We ran r2SCAN on cubic Laves phase CaPt2 and found that its density is 12.76 g/cm³, its energy above competing phases is -99 meV/atom, its cohesive energy is 5.51 eV/atom and its states at Fermi level is 0.68 per eV per atom.